[rev-vdW-DF2] Al(CH3CH(CH2)CH3)2Cp adsorbed on Al-terminated γ-TiAl(110) (remark: this method missed its lab check on binding energies; some starts fell apart, so it may be short-lived): harmonic free energy of adsorption at 10 Pa (200 °C) = 0.66 eV, harmonic free energy of adsorption at 10 Pa (300 °C) = 0.98 eV, harmonic free energy of adsorption at 10 Pa (400 °C) = 1.29 eV
[r²SCAN+rVV10//rev-vdW-DF2] PH3 adsorbed on the NiSi (010) facet terminated by nickel and silicon (b axis shortest, c axis longest) (remark: the same calculation in rev-vdW-DF2 missed its lab check on binding energies): harmonic free energy of adsorption at 10 Pa (200 °C) = 0.02 eV, harmonic free energy of adsorption at 10 Pa (300 °C) = 0.25 eV, harmonic free energy of adsorption at 10 Pa (400 °C) = 0.47 eV
[rev-vdW-DF2] MoOCl surface species on an MoSi2(112) slab (tetragonal, Si-terminated) (remark: this method missed its lab check on binding energies): harmonic free energy of adsorption at 10 Pa (200 °C) = -4.22 eV, harmonic free energy of adsorption at 10 Pa (300 °C) = -3.93 eV, harmonic free energy of adsorption at 10 Pa (400 °C) = -3.64 eV
[r²SCAN+rVV10//rev-vdW-DF2] Si-terminated C49-TiSi2(021) slab (cell edges a < c < b) with adsorbed HF (remark: the same calculation in rev-vdW-DF2 missed its lab check on binding energies): harmonic free energy of adsorption at 10 Pa (200 °C) = 0.68 eV, harmonic free energy of adsorption at 10 Pa (300 °C) = 0.87 eV, harmonic free energy of adsorption at 10 Pa (400 °C) = 1.06 eV
[rev-vdW-DF2] SiH2Br2(ads) on W(110) (remark: this method missed its lab check on binding energies; some starts fell apart, so it may be short-lived): harmonic free energy of adsorption at 10 Pa (200 °C) = -1.61 eV, harmonic free energy of adsorption at 10 Pa (300 °C) = -1.35 eV, harmonic free energy of adsorption at 10 Pa (400 °C) = -1.09 eV
[r²SCAN+rVV10//rev-vdW-DF2] C2H6(ads) on Ru(10-11) (remark: the same calculation in rev-vdW-DF2 missed its lab check on binding energies): harmonic free energy of adsorption at 10 Pa (200 °C) = 0.51 eV, harmonic free energy of adsorption at 10 Pa (300 °C) = 0.72 eV, harmonic free energy of adsorption at 10 Pa (400 °C) = 0.92 eV
[RPBE//rev-vdW-DF2] Al(N(CH3)2)Cl2 adsorbed on Al/Co-terminated CoAl(110) (remark: the same calculation in rev-vdW-DF2 missed its lab check on binding energies; some starts fell apart, so it may be short-lived): harmonic free energy of adsorption at 10 Pa (200 °C) = 0.48 eV, harmonic free energy of adsorption at 10 Pa (300 °C) = 0.77 eV, harmonic free energy of adsorption at 10 Pa (400 °C) = 1.05 eV
[optB88-vdW//rev-vdW-DF2] SiCl3CH3 bound to the Si-terminated (210) face of HfSi (unit cell with b < c < a) (remark: the same calculation in rev-vdW-DF2 missed its lab check on binding energies): harmonic free energy of adsorption at 10 Pa (200 °C) = 0.43 eV, harmonic free energy of adsorption at 10 Pa (300 °C) = 0.67 eV, harmonic free energy of adsorption at 10 Pa (400 °C) = 0.91 eV